Within r2SCAN+rVV10, orthorhombic CsInSn2Br6 [Pmn21] is found to have a net magnetization of 0.00 μB/atom.
orthorhombic potassium cyanide [Pmmn] was studied in DFT (r2SCAN), where its net magnetization equals 0.00 μB/atom.
tetragonal potassium hexachlorohafnate(IV) [I4/m] was studied in hybrid DFT (HSE06), where its computed energy band gap equals 5.54 eV.
Within r2SCAN+rVV10, trigonal Be11B2C5 [P3m1] is found to have a density of 2.48 g/cm3, a formation energy with respect to competing phases of 44 meV atom⁻¹ and a cohesive energy E_c of 5.44 eV/atom.
K4MnSCl4 [P3m1] was studied in r2SCAN+rVV10, where its net magnetization equals 0.00 μB/atom.
monoclinic Fe3V2SbO12 [Cc] was studied in r2SCAN+U, where its atomic volume equals 10.6 A^3/atom.
Tl2Pt3SeS3 [P-1] was studied in r2SCAN+rVV10, where its rigidity modulus equals 19 GPa and its Young's modulus E equals 52 GPa.
orthorhombic LiBa3Zn5 [Fdd2] was studied in DFT (r2SCAN), where its atomic volume equals 29.4 A^3/atom.
Within DFT (PBE), triclinic MnCrF6 [P-1] is found to have a largest site-resolved magnetic moment of 3.37 μB, a net magnetization of 0.00 T and an energy advantage of parallel spin alignment over the best alternative arrangement of -6 meV per magnetic atom.
Within DFT (PBE), tetragonal MgMnGe [P4/nmm] is found to have a net magnetization of 0.00 μB/atom.
Within DFT (PBE), hexagonal Hf4Al3 [P6/mmm] is found to have a net magnetization of 0.00 μB/atom.
cubic cobalt monoselenide [F-43m] was studied in DFT (r2SCAN), where its largest site-resolved magnetic moment equals 2.24 μB, its net magnetization equals 0.00 T and its energy advantage of parallel spin alignment over the best alternative arrangement equals -198 meV per magnetic atom.
Within DFT (r2SCAN), hexagonal Mn6NiSb6 [P-62m] is found to have a formation enthalpy of -0.20 eV/atom.
Within DFT (r2SCAN), hexagonal ZrTiSi [P-62m] is found to have an atomic volume of 17.6 A^3/atom.
Within DFT (r2SCAN), hexagonal Mn2SnBi [P-6m2] is found to have a net magnetization of 1.79 μB/atom.
Within DFT (r2SCAN), trigonal Cs2Rb2Ni3In5 [P-3m1] is found to have a computed energy band gap of 0.00 eV.
Within DFT (r2SCAN), triclinic Cr7Ni2Sb8 [P1] is found to have a formation enthalpy of -0.08 eV/atom.
LaAlCO [P4/nmm] was studied in r2SCAN+D4, where its formation enthalpy equals -1.51 eV/atom.
orthorhombic RbLi2F3 [Pnma] was studied in DD-r2SCANH with spin-orbit coupling, where its computed energy band gap equals 12.85 eV.
tetragonal ZnMnS2 [P-4m2] was studied in DFT (r2SCAN), where its net magnetization equals 0.00 μB/atom.
Within DFT (r2SCAN), tetragonal ThPt2Ge2 [P4/nmm] is found to have a net magnetization of 0.00 μB/atom.
Within DFT (r2SCAN), monoclinic Ba2Ag(PO4)2 [C2/m] is found to have a formation enthalpy of -2.59 eV/atom.
Eu3Ga5 [Cmcm] was studied in DFT (PBE), where its formation enthalpy equals -0.57 eV/atom.
Within DFT (r2SCAN), monoclinic KBaNbO4 [C2/m] is found to have an atomic volume of 18.5 A^3/atom.
Within DFT (r2SCAN), hexagonal Sm5MgBi3 [P63/mcm] (remark: 4f moments left out) is found to have a net magnetization of 0.11 μB/atom.
tetragonal Ni2H [P4/nmm] was studied in DFT (r2SCAN), where its atomic volume equals 7.7 A^3/atom.
Within r2SCAN+rVV10, orthorhombic NaEu2InSe4 [Cmmm] is found to have an atomic volume of 26.7 A^3/atom.
Ca4CoO5 [R-3m] was studied in r2SCAN+U+rVV10 (remark: the magnetic order is undecided), where its largest site-resolved magnetic moment equals 2.65 μB, its net magnetization equals 0.28 T and its energy advantage of parallel spin alignment over the best alternative arrangement equals 0.0 meV per magnetic atom.
Within DFT (r2SCAN), monoclinic BaCaIrH5 [C2/m] is found to have a computed energy band gap of 0.47 eV.
K2ZnMnF6 [Fm-3m] was studied in DFT (r2SCAN), where its net magnetization equals 0.00 μB/atom.
Within DFT (r2SCAN), rhombohedral Ta2CCl2 [R-3m] is found to have an atomic volume of 17.7 A^3/atom.
monoclinic CoFeF6 [P2/m] (element: Co) was studied in PBEsol+U+V (U and V by linear response), where its highest PBEsol+U+V on-site magnetic moment equals 3.95 μB.